We ran r²SCAN on Sc5Bi3SbTe (Cm) and found that its density is 6.891 g/cm³, its mean nearest-neighbour distance is 2.953 Å, its a is 13.34 Å, its b is 5.966 Å, its c is 9.430 Å and its β (conventional cell) is 135.0 degrees.
When monoclinic ZrTiCoNiGe<sub>2</sub> (Pm) is calculated with r²SCAN, the density is 7.633 g/cm³, the mean nearest-neighbour distance is 2.469 Å, the a is 6.407 Å, the b is 3.813 Å, the c is 7.160 Å and the β (conventional cell) is 90.07 degrees.